First-principles data

| formula | space group | system | functional | remark | result |
|---|---|---|---|---|---|
| Al$_{7}$GaN$_{8}$ | Cm | point defect Pd$_\text{i}$, chemically ordered alloy | HSE06 | a lower state may be missing; less sure for a partly filled d or f shell; a charge may not be stable; the host's gap may be too narrow; this method missed its lab check | transition level above valence band (+3/+2) 0.26 eV; transition level below conduction band (+3/+2) 4.97 eV; transition level above valence band (-1/-2) 4.81 eV; transition level below conduction band (-1/-2) 0.42 eV |
| cassiterite (tin dioxide) | - | point defect Ag$_\text{Sn}$, spin-polarized, total moment 0 μB at charge state +1 and 1 μB at charge state 0 | r²SCAN | this method missed its lab check | transition level above valence band (+1/0) 0.30 eV; transition level below conduction band (+1/0) 1.48 eV |
| N adatom on freestanding monolayer 1T-ZrS$_{2}$ | - | - | dielectric-dependent range-separated hybrid r2SCAN | the same atoms are lower as another defect; such values missed their lab check | transition level above valence band (+1/0) 1.12 eV; transition level below conduction band (+1/0) 1.74 eV; transition level relative to the vacuum level (+1/0) -6.39 eV; transition level above valence band (0/-1) 1.93 eV; transition level below conduction band (0/-1) 0.93 eV; transition level relative to the vacuum level (0/-1) -5.58 eV |
| silicon carbodiimide nitride | Aea2 | point defect Au$_\text{Si}$ | HSE06 | spin-orbit coupling matters here, and is left out; less sure for a partly filled d or f shell; the host's gap may be too narrow | transition level above valence band (0/-1) 1.48 eV; transition level below conduction band (0/-1) 4.30 eV; transition level above valence band (-1/-2) 2.66 eV; transition level below conduction band (-1/-2) 3.12 eV; transition level above valence band (-2/-3) 3.90 eV; transition level below conduction band (-2/-3) 1.89 eV |
| Zn$_{3}$MgSe$_{4}$ | P$\bar{4}$3m | point defect Mo$_\text{Zn}$, chemically ordered alloy | HSE06 | less sure for a partly filled d or f shell; a charge may not be stable; the host's gap may be too narrow | transition level above valence band (0/-1) 2.53 eV; transition level below conduction band (0/-1) 0.11 eV |
| galena (lead(II) sulfide) | Fm$\bar{3}$m | point defect Mg$_\text{i}$ | HSE06 + a hydrogenic model with r2SCAN's band mass | a lower state may be missing; spin-orbit coupling matters here, and is left out; this method missed its lab check | transition level above valence band (+2/+1) 0.80 eV; transition level below conduction band (+2/+1) 0.00 eV; transition level above valence band (+1/0) 0.80 eV; transition level below conduction band (+1/0) 0.00 eV |
| baddeleyite-type hafnia | - | Sn$_\text{Hf}$–Ta$_\text{Hf}$, total magnetization (μB): 0 for q = -1, 1 for q = -2, metastable minimum for q = -1 | DD-r2SCAN | - | transition level above valence band (-1/-2) 5.34 eV; transition level below conduction band (-1/-2) 1.24 eV |
| Al$_{3}$GaP$_{4}$ | P$\bar{4}$3m | point defect C$_\text{Al}$, chemically ordered alloy | r2SCAN with HSE06 band edges | a charge may not be stable; this method missed its lab check | transition level above valence band (+1/0) 1.62 eV; transition level below conduction band (+1/0) 0.69 eV; transition level above valence band (0/-1) 1.86 eV; transition level below conduction band (0/-1) 0.45 eV |
| diamond-cubic Ge | Fd-3m | N on Ge's site next to a vacancy of Ge, in its lowest form at each charge | HSE06 | the spin is unsure | transition level above valence band (-1/-2) 0.45 eV; pressure coefficient of the transition level's height above the valence band (-1/-2) -3 meV/GPa; pressure coefficient of the transition level's depth below the conduction band (-1/-2) 54 meV/GPa |
| stibnite (antimony sulfide) | - | point defect C$_\text{Sb}$, 4c Wyckoff site, 5 S neighbors, mean distance 2.70 Å | HSE06 | a charge may not be stable; not checked against measurements | transition level above valence band (+1/0) 1.38 eV; transition level below conduction band (+1/0) 0.46 eV; transition level above valence band (0/-1) 1.57 eV; transition level below conduction band (0/-1) 0.27 eV |
| α-quartz silica | P3$_{2}$21 | F$_\text{O}$–Hf$_\text{Si}$, total magnetization (μB): 1 for q = 0, 0 for q = -1, metastable minimum for q = 0 | r²SCAN | one charge is never the lowest (negative U); it has rearranged away from the named sites; this method missed its lab check | transition level above valence band (0/-1) 3.59 eV; transition level below conduction band (0/-1) 3.02 eV |
| zinc-blende boron arsenide | - | point defect V$_\text{As}$, spin-polarized, total moment 0 μB at charge state +1 and 1 μB at charge state 0 | r²SCAN | the same atoms are lower as another defect; this method missed its lab check | transition level above valence band (+1/0) 0.50 eV; transition level below conduction band (+1/0) 0.88 eV |
| bixbyite indium(III) oxide | - | point defect N$_\text{i}$, spin-polarized, total moment 2 μB at charge state +1 and 1 μB at charge state 0 | DD-r2SCAN | - | transition level above valence band (+1/0) 2.75 eV; transition level below conduction band (+1/0) 0.77 eV |
| 4H-silicon carbide | - | V$_\text{Si}$–H$_\text{i}$, lowest-energy configuration for each charge state | DD-r2SCAN | the spin is unsure; not checked against measurements | transition level above valence band (0/-1) 1.64 eV; pressure coefficient of the transition level's height above the valence band (0/-1) -6 meV/GPa; pressure coefficient of the transition level's depth below the conduction band (0/-1) 9 meV/GPa |
| Al$_{7}$BN$_{8}$ | Cm | point defect Nb$_\text{Al}$, ordered-alloy cell, site 4b, N coordination number 4, mean interatomic distance to these N atoms 1.90 Å | DD-RSH-CAM | less sure for a partly filled d or f shell; the carriers may be the host's own; a charge may not be stable | transition level above valence band (-1/-2) 5.07 eV; transition level below conduction band (-1/-2) 0.82 eV |
| Al$_{3}$YN$_{4}$ | Cm | point defect Ag$_\text{Al}$, chemically ordered alloy, 2a site, 4 N neighbors, mean bond length 1.96 Å | r2SCAN with HSE06 band edges | less sure for a partly filled d or f shell; the host's gap may be too narrow | transition level above valence band (0/-1) 1.09 eV; transition level below conduction band (0/-1) 2.62 eV; transition level above valence band (-1/-2) 1.57 eV; transition level below conduction band (-1/-2) 2.14 eV |